Simulation summary

r²SCAN gives Ti at the (11-24)[1-100] symmetric tilt grain boundary of hcp Ru (X_Ru substitutional at the GB, distance to GB plane 2.6 Å, one X atom per 0.65 nm²) (remark: this method missed its lab check) an energy change on moving the solute from a substitutional site in bulk Ru to the segregation site of 0.04 eV.